DFT results

Compound  Space group  Method  Result
Y₆BSe₃S₂  C2/m, no. 12  r2SCAN  mean Bader basin volume (Y) 15.7 Å³; mean Bader basin volume (B) 25.7 Å³; mean Bader basin volume (Se) 31.5 Å³; mean Bader basin volume (S) 27.4 Å³
Y₂Zn₂Te  P-6m2, no. 187  r2SCAN  mean Bader basin volume (Y) 17.2 Å³; mean Bader basin volume (Zn) 22.8 Å³; mean Bader basin volume (Te) 42.0 Å³
zinc-blende mercury selenide  F-43m, no. 216  r2SCAN+rVV10  mean Bader basin volume (Hg) 27.3 Å³; mean Bader basin volume (Se) 30.7 Å³
Ba₃Pt₂Sn₄  C2/m, no. 12  r2SCAN  mean Bader basin volume (Ba) 29.2 Å³; mean Bader basin volume (Pt) 34.0 Å³; mean Bader basin volume (Sn) 33.4 Å³
La₄Rh₂I  R-3m, no. 166  r2SCAN+rVV10  mean Bader basin volume (La) 29.5 Å³; mean Bader basin volume (Rh) 32.0 Å³; mean Bader basin volume (I) 43.4 Å³
FeNiGa  P3m1  r2SCAN  mean Bader basin volume (Fe) 11.3 Å³; mean Bader basin volume (Ni) 12.2 Å³; mean Bader basin volume (Ga) 12.2 Å³
Li₂MnNpO₆  P1, no. 1  r2SCAN+U  mean Bader basin volume (Li) 3.1 Å³; mean Bader basin volume (Mn) 8.2 Å³; mean Bader basin volume (Np) 13.1 Å³; mean Bader basin volume (O) 13.7 Å³
C₆H₁₀FNO₄  P-1, no. 2  r2SCAN+rVV10  mean Bader basin volume (C) 6.7 Å³; mean Bader basin volume (H) 4.9 Å³; mean Bader basin volume (O) 17.1 Å³; mean Bader basin volume (N) 14.0 Å³; mean Bader basin volume (F) 14.4 Å³
Sr₃Pd₂Sn₉  Immm, no. 71  r2SCAN  mean Bader basin volume (Sr) 20.7 Å³; mean Bader basin volume (Pd) 22.9 Å³; mean Bader basin volume (Sn) 30.2 Å³
MoSeBr3  P2/c  r2SCAN+U+rVV10  mean Bader basin volume (Mo) 14.0 Å³; mean Bader basin volume (Se) 26.9 Å³; mean Bader basin volume (Br) 32.7 Å³
La₂Pd₆Ge  R-3m, no. 166  r2SCAN  mean Bader basin volume (La) 20.2 Å³; mean Bader basin volume (Pd) 19.3 Å³; mean Bader basin volume (Ge) 15.4 Å³
La₆IrSn₂  P-62m, no. 189  r2SCAN  mean Bader basin volume (La) 27.8 Å³; mean Bader basin volume (Ir) 35.2 Å³; mean Bader basin volume (Sn) 42.0 Å³
PrMg  Pm-3m  r2SCAN  mean Bader basin volume (Pr) 31.5 Å³; mean Bader basin volume (Mg) 28.9 Å³
ordered In₁.₅Al₀.₅F₃  Immm, no. 71  r2SCAN  mean Bader basin volume (In) 29.0 Å³; mean Bader basin volume (Al) 3.0 Å³; mean Bader basin volume (F) 14.7 Å³
Mo₂NiPt  Pmmn, no. 59  r2SCAN  mean Bader basin volume (Mo) 13.5 Å³; mean Bader basin volume (Ni) 11.5 Å³; mean Bader basin volume (Pt) 17.9 Å³
Ta4SiC2  Cmcm  r2SCAN  mean Bader basin volume (Ta) 13.3 Å³; mean Bader basin volume (Si) 17.8 Å³; mean Bader basin volume (C) 11.4 Å³
SrPd₂Zn₃  Cmcm, no. 63  r2SCAN  mean Bader basin volume (Sr) 20.1 Å³; mean Bader basin volume (Pd) 21.5 Å³; mean Bader basin volume (Zn) 17.0 Å³
ScHfCoRh  F-43m, no. 216  r2SCAN  mean Bader basin volume (Sc) 10.1 Å³; mean Bader basin volume (Hf) 14.1 Å³; mean Bader basin volume (Co) 17.8 Å³; mean Bader basin volume (Rh) 23.7 Å³
C14H18Cl2N2Pd  P-1  r2SCAN+rVV10  mean Bader basin volume (N) 11.5 Å³; mean Bader basin volume (H) 6.2 Å³; mean Bader basin volume (Pd) 18.2 Å³; mean Bader basin volume (C) 10.0 Å³; mean Bader basin volume (Cl) 32.6 Å³
KAcPo₂  R-3m, no. 166  r2SCAN+rVV10  mean Bader basin volume (K) 23.3 Å³; mean Bader basin volume (Ac) 28.8 Å³; mean Bader basin volume (Po) 60.2 Å³
MgAg₂Au  I-4m2, no. 119  r2SCAN  mean Bader basin volume (Mg) 5.9 Å³; mean Bader basin volume (Ag) 19.5 Å³; mean Bader basin volume (Au) 24.5 Å³
Li2TcGaH6  Cm  r2SCAN  mean Bader basin volume (Li) 3.8 Å³; mean Bader basin volume (Tc) 17.0 Å³; mean Bader basin volume (Ga) 22.8 Å³; mean Bader basin volume (H) 9.9 Å³
ScZrB₂₄  R-3m, no. 166  r2SCAN  mean Bader basin volume (Sc) 9.7 Å³; mean Bader basin volume (Zr) 11.9 Å³; mean Bader basin volume (B) 7.5 Å³
K3(HF)2(HSO4)(SO4)  C2  r2SCAN  mean Bader basin volume (K) 19.7 Å³; mean Bader basin volume (H) 1.1 Å³; mean Bader basin volume (S) 3.6 Å³; mean Bader basin volume (O) 17.1 Å³; mean Bader basin volume (F) 17.5 Å³